formula	symmetry	theory	remark	result
strontium gallium arsenide (SrGaAs)	Pnma, #62	r2SCAN + spin-orbit coupling	The undoped crystal's own electrons and holes change the coefficient by 10 μV/K or more up to 10²⁰ per cm³ at 300 K, up to 10²⁰ at 600 K and up to 10²⁰ at 900 K, and the second set's often at heavier doping and lower temperature too. Those values hang on the overlap, and on giving electrons and holes the same relaxation time. r2SCAN can close a real gap	undoped Seebeck coefficient (a, 300 K) -8 μV/K
Rb8Br3Cl4	C2/m, #12	HSE06 hybrid DFT	-	theoretical band gap 0.6 eV